Computed values

compound & symmetry & case & experiment & method & calculated minimum direct band gap [eV] \\
\hline
In$_6$Te$_2$Se$_3$S & Cm, monoclinic & sheet, 1 monolayer & - & PBE+D3 & 1.601 \\
LiBiO$_3$ & R-3c, rhombohedral & (11-20)-oriented surface, thickness t = 5.5 Å & bulk LiBiO3 (Pccn): optical gap = 1.7 eV (diffuse reflectance) & DFT-PBEsol & 0.360 \\